| compound | space group | case | method | result |
|---|---|---|---|---|
| monoclinic CoI3 | C2/m, #12 | -1.6% uniaxial strain along [010] | rev-vdW-DF2 | V/N 30.2 Å^3/atom |
| monoclinic Fe2Pd5 | C2/c, #15 | -2.4% uniaxial strain along [010], other dimensions held | GGA-PBEsol | avg. NN distance rNN 2.602 angstrom; shortest center-to-vertex distance in the Pd coordination polyhedron 2.592 angstrom; longest Pd–neighbour distance in the first coordination sphere 2.915 angstrom |